Computed values

amorphous In-Zn mixed oxide with a molar In-to-Zn ratio of 1:2, O atom (bonded to 1 In and 3 Zn at 1.95 to 2.51 Å), quenched, defect-free, sample ID 6 by LAK on r2SCAN geometries (remark: such values missed their lab check; a learned potential made the glass) => quadrupole coupling C_Q of ¹⁷O 4.53 MHz
amorphous Ga-Zn mixed oxide with a molar Ga-to-Zn ratio of 5:1, O atom (bonded to 2 Ga and 1 Zn at 1.82 to 1.98 Å), quenched, defect-free, sample ID 3 by r2SCAN with semicore states (remark: such values missed their lab check; a learned potential made the glass) => quadrupole coupling C_Q of ¹⁷O 6.06 MHz
In-Ga-Zn oxide (amorphous, 3:2:1 metal atomic ratio), O atom (bonded to 2 In, 1 Ga and 1 Zn; 3.30 Å from the defect) at an O vacancy (charge 0; the missing O was bonded to 1 In, 1 Ga and 1 Zn; nearest metals In at 1.8 Å, Ga at 2.5 Å, Zn at 2.6 Å, Zn at 2.7 Å and In at 3.3 Å) by LAK on r2SCAN geometries (remark: such values missed their lab check; a learned potential made the glass; it may ionize in a larger cell) => quadrupole coupling C_Q of ¹⁷O -2.46 MHz
amorphous In-Ga oxide (In:Ga = 2:1), O atom (bonded to 3 In and 1 Ga at 1.96 to 2.28 Å), defect-free, quenched sample 4 by r2SCAN with semicore states (remark: such values missed their lab check; a learned potential made the glass) => quadrupole coupling C_Q of ¹⁷O -2.16 MHz
amorphous Ga-Zn mixed oxide with a molar Ga-to-Zn ratio of 1:5, O atom (bonded to 4 Zn; 3.38 Å from the defect) at an O vacancy (charge 0; the missing O was bonded to 1 Ga and 3 Zn; nearest metals Zn at 1.4 Å, Zn at 1.8 Å, Zn at 1.9 Å, Ga at 3.0 Å and Zn at 3.4 Å) by r2SCAN (remark: such values missed their lab check; a learned potential made the glass; includes a lasting rearrangement of the glass) => quadrupole coupling C_Q of ¹⁷O -1.75 MHz, field-gradient asymmetry η 0.50
amorphous In-Ga oxide (In:Ga = 1:1), O atom (bonded to 3 Ga at 1.86 to 1.99 Å), defect-free, quenched sample 8 by r2SCAN with semicore states (remark: such values missed their lab check; a learned potential made the glass) => quadrupole coupling C_Q of ¹⁷O 5.73 MHz
amorphous In-Ga oxide (In:Ga = 3:1), O atom (neighbours Ga at 1.89 Å (which has 4 O), Ga at 1.99 Å (5 O), In at 2.20 Å (6 O), In at 2.31 Å (7 O); 2.47 Å from the defect) at interstitial H (charge -1; as H on metal; nearest metals Ga at 1.7 Å, In at 2.0 Å, Ga at 2.6 Å, In at 3.6 Å and Ga at 3.7 Å) by r2SCAN (remark: such values missed their lab check; a learned potential made the glass; usually not the lowest form at this charge) => quadrupole coupling C_Q of ¹⁷O -1.90 MHz, field-gradient asymmetry η 0.74
In-Ga-Zn oxide (amorphous, 1:4:1 metal atomic ratio), O atom (bonded to 3 Ga; 3.58 Å from the defect) at interstitial H (charge +1; as a hydroxyl; nearest metals Ga at 2.4 Å, Ga at 2.4 Å, Ga at 2.7 Å, In at 3.1 Å and Ga at 3.1 Å) by HSE06 on r2SCAN geometries (remark: such values missed their lab check; a learned potential made the glass) => quadrupole coupling C_Q of ¹⁷O 6.23 MHz
amorphous InGaZnO4 of low density (5.24 g/cm³), O atom (bonded to 3 In; 3.95 Å from the defect) at an O vacancy with one H 3.9 Å away (charge -1; as H on metal; the missing O was bonded to 2 In and 1 Ga; the metals nearest to the vacant site are In at 1.6 Å, In at 2.0 Å, In at 2.9 Å, In at 3.5 Å and Ga at 3.5 Å) by LAK on r2SCAN geometries (remark: such values missed their lab check; a learned potential made the glass; metals trap two of the electrons, and in HSE06 such forms are almost never as stable as charge +1) => quadrupole coupling C_Q of ¹⁷O 3.27 MHz
amorphous In-Zn oxide (In:Zn = 5:1), O atom (bonded to 3 In and 1 Zn at 1.97 to 2.39 Å), defect-free, quenched sample 3 by LAK on r2SCAN geometries (remark: such values missed their lab check; a learned potential made the glass) => quadrupole coupling C_Q of ¹⁷O -2.29 MHz
amorphous In-Ga oxide (In:Ga = 1:2), O atom (bonded to 1 In and 2 Ga; 2.89 Å from the defect) at an O vacancy (charge 0; the missing O was bonded to 2 Ga; nearest metals Ga at 1.6 Å, Ga at 1.7 Å, Ga at 2.6 Å, In at 3.3 Å and In at 3.5 Å) by r2SCAN (remark: such values missed their lab check; a learned potential made the glass) => quadrupole coupling C_Q of ¹⁷O 5.11 MHz, field-gradient asymmetry η 0.47
amorphous In-Zn mixed oxide with a molar In-to-Zn ratio of 1:5, O atom (bonded to 2 In and 2 Zn at 1.98 to 2.23 Å), quenched, defect-free, sample ID 3 by LAK on r2SCAN geometries (remark: such values missed their lab check; a learned potential made the glass) => quadrupole coupling C_Q of ¹⁷O 2.30 MHz
amorphous In-Ga mixed oxide with a molar In-to-Ga ratio of 1:5, O atom (bonded to 1 In and 2 Ga; 3.45 Å from the defect) at an O vacancy holding one H (charge +1; as H on metal; the missing O was bonded to 1 In and 2 Ga; nearest metals Ga at 1.7 Å, In at 2.1 Å, Ga at 2.3 Å, Ga at 3.2 Å and Ga at 3.4 Å) by LAK on r2SCAN geometries (remark: such values missed their lab check; a learned potential made the glass) => quadrupole coupling C_Q of ¹⁷O 5.47 MHz
In-Ga-Zn oxide (amorphous, 4:1:1 metal atomic ratio), O atom (bonded to 3 In and 1 Ga; 2.57 Å from the defect) at interstitial H (charge -1; as H on metal; nearest metals Ga at 1.6 Å, In at 2.8 Å, In at 3.1 Å, In at 3.3 Å and Ga at 3.3 Å) by HSE06 on r2SCAN geometries (remark: such values missed their lab check; a learned potential made the glass; usually not the lowest form at this charge) => quadrupole coupling C_Q of ¹⁷O -2.63 MHz
amorphous Ga2O3, O atom (bonded to 3 Ga; 2.75 Å from the defect) at interstitial H (charge +1; as a hydroxyl; nearest metals Ga at 2.3 Å, Ga at 2.4 Å, Ga at 2.7 Å, Ga at 2.7 Å and Ga at 3.0 Å) by LAK on r2SCAN geometries (remark: such values missed their lab check; a learned potential made the glass) => quadrupole coupling C_Q of ¹⁷O 3.90 MHz
amorphous In-Ga-Zn oxide (In:Ga:Zn = 10:1:1), O atom (bonded to 2 In and 1 Ga; 3.87 Å from the defect) at an O vacancy (charge +2; the missing O was bonded to 4 In; nearest metals In at 2.2 Å, In at 2.4 Å, In at 2.7 Å, In at 2.8 Å and In at 3.5 Å) by LAK on r2SCAN geometries (remark: such values missed their lab check; a learned potential made the glass) => quadrupole coupling C_Q of ¹⁷O -2.70 MHz
In-Ga-Zn oxide (amorphous, 2:3:1 metal atomic ratio), O atom (bonded to 2 Ga at 1.84 Å), quenched, defect-free, sample ID 7 by LAK on r2SCAN geometries (remark: such values missed their lab check; a learned potential made the glass) => quadrupole coupling C_Q of ¹⁷O 4.75 MHz
In-Ga-Zn oxide (amorphous, 3:1:1 metal atomic ratio), O atom (bonded to 3 In; to 4 In without the defect; 3.74 Å from the defect) at interstitial H (charge -1; as a hydroxyl; nearest metals Zn at 2.3 Å, In at 2.5 Å, Zn at 2.5 Å, In at 2.7 Å and In at 3.0 Å) by LAK on r2SCAN geometries (remark: such values missed their lab check; a learned potential made the glass; metals trap two of the electrons, and in HSE06 such forms are almost never as stable as charge +1) => quadrupole coupling C_Q of ¹⁷O 4.06 MHz
amorphous Ga-Zn mixed oxide with a molar Ga-to-Zn ratio of 1:2, O atom (bonded to 1 Ga and 3 Zn; 3.21 Å from the defect) at an O vacancy (charge 0; the missing O was bonded to 1 Ga and 2 Zn; nearest metals Zn at 1.6 Å, Zn at 1.6 Å, Ga at 1.6 Å, Zn at 3.3 Å and Zn at 3.4 Å) by r2SCAN (remark: such values missed their lab check; a learned potential made the glass) => quadrupole coupling C_Q of ¹⁷O -2.81 MHz, field-gradient asymmetry η 0.70
amorphous In-Zn mixed oxide with a molar In-to-Zn ratio of 1:1, O atom (bonded to 1 In and 3 Zn; 3.24 Å from the defect) at an O vacancy (charge 0; the missing O was bonded to 1 In and 3 Zn; nearest metals In at 1.9 Å, Zn at 2.0 Å, Zn at 2.3 Å, Zn at 2.4 Å and In at 2.9 Å) by HSE06 on r2SCAN geometries (remark: such values missed their lab check; a learned potential made the glass; it may ionize in a larger cell) => quadrupole coupling C_Q of ¹⁷O 2.39 MHz
amorphous In-Ga-Zn oxide (In:Ga:Zn = 2:1:2), O atom (bonded to 2 In and 1 Zn; 3.86 Å from the defect) at an O vacancy (charge +2; the missing O was bonded to 1 In, 1 Ga and 1 Zn; nearest metals Ga at 1.9 Å, Zn at 2.0 Å, In at 2.6 Å, Ga at 3.3 Å and Ga at 3.3 Å) by HSE06 on r2SCAN geometries (remark: such values missed their lab check; a learned potential made the glass; includes a lasting rearrangement of the glass) => quadrupole coupling C_Q of ¹⁷O -4.36 MHz
amorphous Ga-Zn oxide (Ga:Zn = 1:1), O atom (bonded to 2 Ga and 1 Zn at 1.81 to 1.96 Å), defect-free, quenched sample 5 by r2SCAN with semicore states (remark: such values missed their lab check; a learned potential made the glass) => quadrupole coupling C_Q of ¹⁷O 4.82 MHz
In-Ga-Zn oxide (amorphous, 2:1:1 metal atomic ratio), O atom (bonded to 3 In and 1 Ga; 3.28 Å from the defect) at interstitial H (charge -1; as H on metal; nearest metals In at 1.8 Å, In at 2.1 Å, In at 2.8 Å, Ga at 3.1 Å and In at 3.2 Å) by HSE06 on r2SCAN geometries (remark: such values missed their lab check; a learned potential made the glass; usually not the lowest form at this charge) => quadrupole coupling C_Q of ¹⁷O 2.65 MHz
amorphous In-Ga-Zn oxide (In:Ga:Zn = 1:3:2), O atom (neighbours Zn at 1.89 Å (which has 4 O), Ga at 1.90 Å (5 O), Ga at 1.99 Å (3 O); 3.13 Å from the defect) at an O vacancy holding one H (charge -1; as H on metal; the missing O was bonded to 2 Ga and 1 Zn; nearest metals Ga at 1.5 Å, Ga at 1.6 Å, Zn at 2.0 Å, Ga at 3.5 Å and Zn at 3.5 Å) by HSE06 on r2SCAN geometries (remark: such values missed their lab check; a learned potential made the glass; metals trap two of the electrons, and in HSE06 such forms are almost never as stable as charge +1) => quadrupole coupling C_Q of ¹⁷O 4.56 MHz, field-gradient asymmetry η 0.67
amorphous Ga-Zn mixed oxide with a molar Ga-to-Zn ratio of 2:1, O atom (bonded to 2 Ga and 1 Zn at 1.84 to 1.96 Å), quenched, defect-free, sample ID 4 by LAK on r2SCAN geometries (remark: such values missed their lab check; a learned potential made the glass) => quadrupole coupling C_Q of ¹⁷O 5.89 MHz
amorphous In-Ga-Zn oxide (In:Ga:Zn = 1:3:6), O atom (bonded to 1 In and 3 Zn; 2.61 Å from the defect) at interstitial H (charge +1; as a hydroxyl; nearest metals Zn at 2.4 Å, Zn at 2.4 Å, Zn at 2.5 Å, In at 2.8 Å and Ga at 2.8 Å) by r2SCAN (remark: such values missed their lab check; a learned potential made the glass; includes a lasting rearrangement of the glass) => quadrupole coupling C_Q of ¹⁷O 2.63 MHz, field-gradient asymmetry η 0.52
In-Ga-Zn oxide (amorphous, 1:2:1 metal atomic ratio), O atom (bonded to 1 In, 2 Ga and 1 Zn; 2.51 Å from the defect) at interstitial H (charge -1; as H on metal; nearest metals Ga at 1.6 Å, In at 2.1 Å, Zn at 2.9 Å, Zn at 3.4 Å and Zn at 3.4 Å) by LAK on r2SCAN geometries (remark: such values missed their lab check; a learned potential made the glass; usually not the lowest form at this charge; includes a lasting rearrangement of the glass) => quadrupole coupling C_Q of ¹⁷O -1.37 MHz
In-Ga-Zn oxide (amorphous, 5:1:6 metal atomic ratio), O atom (bonded to 3 In and 1 Zn at 2.03 to 2.21 Å), quenched, defect-free, sample ID 5 by r2SCAN with semicore states (remark: such values missed their lab check; a learned potential made the glass) => quadrupole coupling C_Q of ¹⁷O -2.21 MHz